First-principles data

Formula, System, Theory, Result
beryllium–rhodium neutral-atom pair in isolation, lowest of the calculated electronic states, scalar-relativistic r2SCAN, E_HOMO at R = 0.4 Å -3.52 eV; E_HOMO at R = 0.45 Å -3.53 eV; E_HOMO at R = 0.5 Å -3.55 eV; E_HOMO at R = 0.6 Å -3.62 eV; E_HOMO at R = 0.7 Å -3.65 eV; E_HOMO at R = 0.8 Å -3.63 eV
an isolated pair of neutral Sc and Fe atoms, lowest electronic state found, scalar-relativistic r2SCAN, E_HOMO at R = 1.8 Å -3.62 eV
titanium–selenium neutral-atom pair in isolation, lowest of the calculated electronic states, scalar-relativistic r2SCAN, E_HOMO at R = 2 Å -4.58 eV
zinc–strontium neutral-atom pair in isolation, lowest of the calculated electronic states, scalar-relativistic r2SCAN, E_HOMO at R = 0.6 Å -3.51 eV; E_HOMO at R = 0.7 Å -3.34 eV; E_HOMO at R = 0.8 Å -3.28 eV; E_HOMO at R = 0.9 Å -3.30 eV; E_HOMO at R = 1 Å -3.33 eV; E_HOMO at R = 1.1 Å -3.34 eV
an isolated pair of neutral Cl and Hg atoms, lowest electronic state found, scalar-relativistic r2SCAN, E_HOMO at R = 1.3 Å -4.06 eV; E_HOMO at R = 1.4 Å -4.25 eV; E_HOMO at R = 1.5 Å -4.47 eV; E_HOMO at R = 1.6 Å -4.73 eV; E_HOMO at R = 1.8 Å -5.28 eV; E_HOMO at R = 2 Å -5.81 eV
oxygen–krypton neutral-atom pair in isolation, lowest of the calculated electronic states, scalar-relativistic r2SCAN, E_HOMO at R = 1.6 Å -6.31 eV; E_HOMO at R = 1.8 Å -6.47 eV; E_HOMO at R = 2 Å -6.87 eV; E_HOMO at R = 2.2 Å -7.10 eV; E_HOMO at R = 2.4 Å -7.34 eV; E_HOMO at R = 2.6 Å -7.54 eV
an isolated pair of neutral Cu and Lu atoms, lowest electronic state found, scalar-relativistic r2SCAN, E_HOMO at R = 1.4 Å -3.53 eV; E_HOMO at R = 1.5 Å -3.37 eV; E_HOMO at R = 1.6 Å -3.60 eV; E_HOMO at R = 1.8 Å -3.27 eV; E_HOMO at R = 2 Å -3.75 eV; E_HOMO at R = 2.2 Å -3.84 eV
an isolated pair of neutral C and Pt atoms, lowest electronic state found, scalar-relativistic r2SCAN, E_HOMO at R = 0.5 Å -4.53 eV; E_HOMO at R = 0.6 Å -3.68 eV; E_HOMO at R = 0.7 Å -3.72 eV; E_HOMO at R = 0.8 Å -4.39 eV; E_HOMO at R = 0.9 Å -4.71 eV; E_HOMO at R = 1 Å -5.02 eV
fluorine–argon neutral-atom pair in isolation, lowest of the calculated electronic states, scalar-relativistic r2SCAN, E_HOMO at R = 2.4 Å -10.08 eV
nickel–niobium neutral-atom pair in isolation, lowest of the calculated electronic states, scalar-relativistic r2SCAN, E_HOMO at R = 1.2 Å -3.48 eV; E_HOMO at R = 1.3 Å -3.39 eV; E_HOMO at R = 1.4 Å -3.30 eV; E_HOMO at R = 1.5 Å -3.24 eV; E_HOMO at R = 1.6 Å -3.75 eV; E_HOMO at R = 1.8 Å -3.75 eV
an isolated pair of neutral P and Xe atoms, lowest electronic state found, scalar-relativistic r2SCAN, E_HOMO at R = 0.6 Å -3.29 eV; E_HOMO at R = 0.7 Å -3.04 eV; E_HOMO at R = 0.8 Å -3.96 eV; E_HOMO at R = 0.9 Å -3.79 eV; E_HOMO at R = 1 Å -3.31 eV; E_HOMO at R = 1.1 Å -3.35 eV
titanium–technetium neutral-atom pair in isolation, lowest of the calculated electronic states, scalar-relativistic r2SCAN, E_HOMO at R = 0.6 Å -2.29 eV; E_HOMO at R = 0.7 Å -2.97 eV; E_HOMO at R = 0.8 Å -3.22 eV; E_HOMO at R = 0.9 Å -3.14 eV; E_HOMO at R = 1 Å -3.05 eV; E_HOMO at R = 1.1 Å -2.98 eV
an isolated pair of neutral C and Xe atoms, lowest electronic state found, scalar-relativistic r2SCAN, E_HOMO at R = 0.45 Å -2.13 eV; E_HOMO at R = 0.5 Å -1.76 eV; E_HOMO at R = 0.6 Å -2.11 eV; E_HOMO at R = 0.7 Å -2.98 eV; E_HOMO at R = 0.8 Å -3.47 eV; E_HOMO at R = 0.9 Å -3.42 eV
niobium–molybdenum neutral-atom pair in isolation, lowest of the calculated electronic states, scalar-relativistic r2SCAN, E_HOMO at R = 1.3 Å -2.98 eV; E_HOMO at R = 1.4 Å -3.13 eV; E_HOMO at R = 1.5 Å -3.32 eV; E_HOMO at R = 1.6 Å -3.53 eV; E_HOMO at R = 1.8 Å -3.69 eV; E_HOMO at R = 2 Å -4.41 eV
an isolated pair of neutral Te and Os atoms, lowest electronic state found, scalar-relativistic r2SCAN, E_HOMO at R = 0.9 Å -4.90 eV; E_HOMO at R = 1 Å -5.19 eV; E_HOMO at R = 1.1 Å -5.00 eV; E_HOMO at R = 1.2 Å -4.74 eV; E_HOMO at R = 1.3 Å -4.25 eV; E_HOMO at R = 1.4 Å -4.56 eV
titanium–lanthanum neutral-atom pair in isolation, lowest of the calculated electronic states, scalar-relativistic r2SCAN, E_HOMO at R = 0.3 Å -4.87 eV; E_HOMO at R = 0.35 Å -5.32 eV; E_HOMO at R = 0.4 Å -5.24 eV; E_HOMO at R = 0.45 Å -2.87 eV; E_HOMO at R = 0.5 Å -3.65 eV; E_HOMO at R = 0.6 Å -3.73 eV
sulfur–mercury neutral-atom pair in isolation, lowest of the calculated electronic states, scalar-relativistic r2SCAN, E_HOMO at R = 1.3 Å -6.28 eV; E_HOMO at R = 1.4 Å -6.21 eV; E_HOMO at R = 1.5 Å -6.16 eV; E_HOMO at R = 1.6 Å -6.13 eV; E_HOMO at R = 1.8 Å -6.05 eV; E_HOMO at R = 2 Å -5.92 eV
beryllium–carbon neutral-atom pair in isolation, lowest of the calculated electronic states, scalar-relativistic r2SCAN, E_HOMO at R = 0.25 Å -11.83 eV; E_HOMO at R = 0.3 Å -11.67 eV; E_HOMO at R = 0.35 Å -11.45 eV; E_HOMO at R = 0.4 Å -11.18 eV; E_HOMO at R = 0.45 Å -10.86 eV; E_HOMO at R = 0.5 Å -10.50 eV
nickel–lanthanum neutral-atom pair in isolation, lowest of the calculated electronic states, scalar-relativistic r2SCAN, E_HOMO at R = 0.7 Å -2.50 eV; E_HOMO at R = 0.8 Å -2.79 eV; E_HOMO at R = 0.9 Å -2.46 eV; E_HOMO at R = 1 Å -2.60 eV; E_HOMO at R = 1.1 Å -2.78 eV; E_HOMO at R = 1.2 Å -2.89 eV
an isolated pair of neutral Os atoms, lowest electronic state found, scalar-relativistic r2SCAN, E_HOMO at R = 0.45 Å -2.91 eV; E_HOMO at R = 0.5 Å -3.52 eV; E_HOMO at R = 0.6 Å -3.99 eV; E_HOMO at R = 0.7 Å -3.64 eV; E_HOMO at R = 0.8 Å -3.71 eV; E_HOMO at R = 0.9 Å -4.04 eV
rubidium–tantalum neutral-atom pair in isolation, lowest of the calculated electronic states, scalar-relativistic r2SCAN, E_HOMO at R = 1.4 Å -3.86 eV; E_HOMO at R = 1.5 Å -3.79 eV; E_HOMO at R = 1.6 Å -3.49 eV; E_HOMO at R = 1.8 Å -3.07 eV; E_HOMO at R = 2 Å -2.93 eV; E_HOMO at R = 2.2 Å -2.94 eV
an isolated pair of neutral Be and Rb atoms, lowest electronic state found, scalar-relativistic r2SCAN, E_HOMO at R = 0.1 Å -3.65 eV; E_HOMO at R = 0.125 Å -3.56 eV; E_HOMO at R = 0.15 Å -3.51 eV; E_HOMO at R = 0.2 Å -3.52 eV; E_HOMO at R = 0.25 Å -3.58 eV; E_HOMO at R = 0.3 Å -3.52 eV
magnesium–xenon neutral-atom pair in isolation, lowest of the calculated electronic states, scalar-relativistic r2SCAN, E_HOMO at R = 3 Å -4.20 eV; E_HOMO at R = 3.25 Å -4.40 eV; E_HOMO at R = 3.5 Å -4.55 eV; E_HOMO at R = 3.75 Å -4.65 eV; E_HOMO at R = 4 Å -4.72 eV
an isolated pair of neutral Cr and Ba atoms, lowest electronic state found, scalar-relativistic r2SCAN, E_HOMO at R = 0.7 Å -4.39 eV; E_HOMO at R = 0.8 Å -3.97 eV; E_HOMO at R = 0.9 Å -4.11 eV; E_HOMO at R = 1 Å -4.92 eV; E_HOMO at R = 1.1 Å -4.17 eV; E_HOMO at R = 1.2 Å -4.05 eV
zinc–antimony neutral-atom pair in isolation, lowest of the calculated electronic states, scalar-relativistic r2SCAN, E_HOMO at R = 2.2 Å -4.54 eV; E_HOMO at R = 2.4 Å -4.46 eV; E_HOMO at R = 2.6 Å -4.63 eV
nitrogen–rhodium neutral-atom pair in isolation, lowest of the calculated electronic states, scalar-relativistic r2SCAN, E_HOMO at R = 1 Å -4.21 eV; E_HOMO at R = 1.1 Å -4.46 eV; E_HOMO at R = 1.2 Å -4.70 eV; E_HOMO at R = 1.3 Å -4.89 eV; E_HOMO at R = 1.4 Å -4.40 eV; E_HOMO at R = 1.5 Å -4.73 eV
an isolated pair of neutral Al and Tc atoms, lowest electronic state found, scalar-relativistic r2SCAN, E_HOMO at R = 0.5 Å -5.15 eV; E_HOMO at R = 0.6 Å -4.56 eV; E_HOMO at R = 0.7 Å -4.80 eV; E_HOMO at R = 0.8 Å -4.16 eV; E_HOMO at R = 0.9 Å -4.54 eV; E_HOMO at R = 1 Å -4.25 eV
boron–indium neutral-atom pair in isolation, lowest of the calculated electronic states, scalar-relativistic r2SCAN, E_HOMO at R = 0.4 Å -6.10 eV; E_HOMO at R = 0.45 Å -5.57 eV; E_HOMO at R = 0.5 Å -5.31 eV; E_HOMO at R = 0.6 Å -6.06 eV; E_HOMO at R = 0.7 Å -6.12 eV; E_HOMO at R = 0.8 Å -6.22 eV
chlorine–palladium neutral-atom pair in isolation, lowest of the calculated electronic states, scalar-relativistic r2SCAN, E_HOMO at R = 0.6 Å -3.25 eV; E_HOMO at R = 0.7 Å -4.38 eV; E_HOMO at R = 0.8 Å -5.76 eV; E_HOMO at R = 0.9 Å -6.10 eV; E_HOMO at R = 1 Å -5.98 eV; E_HOMO at R = 1.1 Å -5.65 eV
an isolated pair of neutral Tc and Pd atoms, lowest electronic state found, scalar-relativistic r2SCAN, E_HOMO at R = 2.2 Å -4.73 eV
nickel–tin neutral-atom pair in isolation, lowest of the calculated electronic states, scalar-relativistic r2SCAN, E_HOMO at R = 0.7 Å -5.84 eV; E_HOMO at R = 0.8 Å -5.31 eV; E_HOMO at R = 0.9 Å -5.60 eV; E_HOMO at R = 1 Å -5.31 eV; E_HOMO at R = 1.1 Å -5.36 eV; E_HOMO at R = 1.2 Å -4.79 eV
copper–cesium neutral-atom pair in isolation, lowest of the calculated electronic states, scalar-relativistic r2SCAN, E_HOMO at R = 0.3 Å -3.66 eV; E_HOMO at R = 0.35 Å -5.32 eV; E_HOMO at R = 0.45 Å -3.02 eV; E_HOMO at R = 0.5 Å -3.37 eV; E_HOMO at R = 0.6 Å -2.73 eV; E_HOMO at R = 0.7 Å -2.05 eV